## interstitial hydrogen in an a-SiO2 stack contacted on both sides by TaN(001) electrodes, with an O excess of 4.0 nm⁻², in the electrode, 3.2 Å from interface 1, 8.0×10¹³ cm⁻²
DFT-r2SCAN results
remark: one site in one model
nearest-neighbour distance of the H atom (H–Ta): 1.780 Å
hydrogen Bader charge: -0.51 e